Calculated properties

alpha-cristobalite SiO2(101) with 4.9 surface NH2 sites/nm², reaction NH2* + aniline → NHPh* + NH3, 10 Pa gas pressure, 1.63 nm² cell / transition-state theory on optB88-vdW//r2SCAN+rVV10 (remark: r2SCAN+rVV10 missed its lab check on sticking probabilities; the slab has a lower form; the surface is metastable, as it has a lower form) / log10 of the net turnover frequency in s⁻¹ at 150 °C, neglecting competing reactions -9.4 / log10 of the net turnover frequency in s⁻¹ at 250 °C, neglecting competing reactions -7.8 / log10 of the net turnover frequency in s⁻¹ at 350 °C, neglecting competing reactions -6.7 / log10 of the net turnover frequency in s⁻¹ at 450 °C, neglecting competing reactions -5.9